formula; symmetry; case; theory; remark; result
TiPtGe; P4/nmm, #129; -; DFT (LDA); -; calculated energy band gap 0.00 eV
Ti2ZrMoSe8; C2/m; +3% biaxial strain in the (100) plane; r²SCAN+rVV10; -; "length of lattice vector a 11.97 Å; cell length b 7.376 Å; cell parameter along the c axis 6.386 Å; ρ 5.387 g/cm³; mean distance to the closest neighbouring atom 2.588 Å; shortest bond length from Se to its first coordination sphere 2.560 Å"
Ba6SnO8; Fm-3m; -; DFT (r2SCAN); -; "ρ 5.681 g/cm³; mean distance to the closest neighbouring atom 2.445 Å; length of lattice vector a 10.78 Å; avg. NN distance at the Ba site (6 neighbors) 2.729 Å"
C4H10Cl2N10Zn; C2/c; -; ωB97X; -; calculated energy band gap 10.62 eV
MoMnFeZn; F-43m, #216; under biaxial strain of -4.5% in the (001) plane; DFT (LDA); doubtful; "magnetocrystalline anisotropy per atom (positive favours an easy axis over an easy plane) 0.008 meV per atom; K_u 0.115 MJ/m³; orbital contribution to the magnetic moment of the most magnetic element 0.020 μB; strain energy 34.51 meV per atom; average of the two in-plane principal stresses (tension taken as positive) -8.085 GPa"
CsKLiSb; P21/m, #11; -; DFT (PBEsol); -; "hole effective mass (harmonic mean over directions) 1.629 m0; Hill-averaged shear modulus G_H 7.22 GPa; Young's modulus (Voigt–Reuss–Hill average) 18.45 GPa; Hill-averaged Poisson ratio 0.277; longitudinal sound velocity v_l (polycrystalline) 2.657 km/s"
AlVNb2O8; Cm, #8; FM; DFT (PBEsol); -; largest atomic spin magnetic moment 1.656 μB
VP4; C2/c, #15; under biaxial strain of +1% in the (100) plane; DFT (LDA); -; average DOS within approximately ±0.2 eV of the Fermi level 0.495 states/eV per atom
Mn6CAs2; P-31m, #162; external pressure of 10 GPa; MACE-MPA-0 (machine-learned potential); -; mean atomic volume 11.4 A^3/atom
SnBi2ZrO6; R3, #146; shear strain of +1.5% between the [0001] and [1-100] directions; hybrid DFT (HSE06); -; "calculated E_g^dir 3.010 eV; strain energy -0.251 meV per atom; shearing stress -0.215 GPa"
Sc2Zr3Co2; C2/m; at 1.5 GPa; DFT (r2SCAN); -; "length of lattice vector a 11.04 Å; cell length b 3.306 Å; cell parameter along the c axis 8.096 Å; ρ 5.927 g/cm³; mean distance to the closest neighbouring atom 2.581 Å; shortest bond length from Zr to its first coordination sphere 2.523 Å"
Ta4Fe3; P6/mmm; -; hybrid DFT (HSE06); -; calculated energy band gap 0.00 eV